formula, space group, functional, result
SrRuRhAs2, I-4m2, r²SCAN, states at the Fermi level per eV per atom of its element (Sr 4d) 0.41; states at the Fermi level per eV per atom of its element (Ru 4d) 0.46; states at the Fermi level per eV per atom of its element (Rh 4d) 0.27; states at the Fermi level per eV per atom of its element (As 4s) 0.017; states at the Fermi level per eV per atom of its element (As 4p) 0.22
lanthanum aluminum germanide, I41md, r²SCAN, states at the Fermi level per eV per atom of its element (La 5d) 0.17; states at the Fermi level per eV per atom of its element (La 4f) 0.034; states at the Fermi level per eV per atom of its element (Al 3p) 0.062; states at the Fermi level per eV per atom of its element (Ge 4s) 0.012; states at the Fermi level per eV per atom of its element (Ge 4p) 0.047
Sr6AlIr2O12, C2/m, r²SCAN, states at the Fermi level per eV per atom of its element (Sr 4d) 0.010; states at the Fermi level per eV per atom of its element (Al 3p) 0.002; states at the Fermi level per eV per atom of its element (Ir 5d) 0.33; states at the Fermi level per eV per atom of its element (O 2p) 0.036
V9GaGe2, Pmmm, r²SCAN, states at the Fermi level per eV per atom of its element (V 3d) 1.45; states at the Fermi level per eV per atom of its element (Ga 4s) 0.021; states at the Fermi level per eV per atom of its element (Ga 4p) 0.30; states at the Fermi level per eV per atom of its element (Ge 4s) 0.018; states at the Fermi level per eV per atom of its element (Ge 4p) 0.18
CrNi6Cu, P4/mmm, r²SCAN, states at the Fermi level per eV per atom of its element (Cr 3d) 0.99; states at the Fermi level per eV per atom of its element (Ni 3d) 0.92; states at the Fermi level per eV per atom of its element (Cu 3d) 0.25
TiHg2Cd, P4/mmm, r²SCAN, states at the Fermi level per eV per atom of its element (Ti 3d) 1.48; states at the Fermi level per eV per atom of its element (Hg 5d) 0.020; states at the Fermi level per eV per atom of its element (Cd 4d) 0.010
La4SbAsSe2, P2/m, r2SCAN+rVV10, states at the Fermi level per eV per atom of its element (La 5d) 0.59; states at the Fermi level per eV per atom of its element (La 4f) 0.11; states at the Fermi level per eV per atom of its element (Sb 5s) 0.001; states at the Fermi level per eV per atom of its element (Sb 5p) 0.092; states at the Fermi level per eV per atom of its element (As 4s) 0.002; states at the Fermi level per eV per atom of its element (As 4p) 0.068
LaRuGa3, Pm-3m, r²SCAN, states at the Fermi level per eV per atom of its element (La 5d) 0.46; states at the Fermi level per eV per atom of its element (La 4f) 0.081; states at the Fermi level per eV per atom of its element (Ru 4d) 0.97; states at the Fermi level per eV per atom of its element (Ga 4s) 0.050; states at the Fermi level per eV per atom of its element (Ga 4p) 0.24
La2InSn, Imma, r²SCAN, states at the Fermi level per eV per atom of its element (La 5d) 0.71; states at the Fermi level per eV per atom of its element (La 4f) 0.095; states at the Fermi level per eV per atom of its element (In 5s) 0.034; states at the Fermi level per eV per atom of its element (In 5p) 0.44; states at the Fermi level per eV per atom of its element (Sn 5s) 0.021; states at the Fermi level per eV per atom of its element (Sn 5p) 0.16
Sc3Ga2Al4, C2/m, r²SCAN, states at the Fermi level per eV per atom of its element (Sc 3d) 0.66; states at the Fermi level per eV per atom of its element (Ga 4s) 0.034; states at the Fermi level per eV per atom of its element (Ga 4p) 0.20; states at the Fermi level per eV per atom of its element (Al 3p) 0.17
RhCuGa4, I41/amd, r²SCAN, states at the Fermi level per eV per atom of its element (Rh 4d) 0.53; states at the Fermi level per eV per atom of its element (Cu 3d) 0.084; states at the Fermi level per eV per atom of its element (Ga 4s) 0.063; states at the Fermi level per eV per atom of its element (Ga 4p) 0.33
SrSc4In5, P4/mmm, r²SCAN, states at the Fermi level per eV per atom of its element (Sr 4d) 0.53; states at the Fermi level per eV per atom of its element (Sc 3d) 1.03; states at the Fermi level per eV per atom of its element (In 5s) 0.042; states at the Fermi level per eV per atom of its element (In 5p) 0.21